laitakarite (Bi4Se3) (space group R-3m), -1.2% uniaxial strain along [0001] | rVV10 | calculated band gap 0.00 eV